With DFT-PBEsol, we obtain for AgCuSb [I4/mmm] a calculated E$_g$ of 0.0 eV.
With DFT (r2SCAN), we obtain for the Pr$_2$O$_2$Te(100) surface [#139] (4.0 Å film) a surface formation energy of 0.6 J m⁻².
Calculations on a neutral Ga vacancy (4-fold site) in Ba2Ga3Al4Ge [P-4m2] (40-atom cell, from the pure elements) with hybrid DFT (HSE06) (remark: doubtful: it includes the strain energy of another functional's geometry) yield a defect formation enthalpy ΔH$_f$ of 1.2 eV.
Calculations on CuAg$_3$Cd$_2$Si$_2$Te$_8$ [#5] with HLE16 (remark: doubtful) yield a hole effective mass m$_h$* harmonically averaged over directions of 0.375 m_0.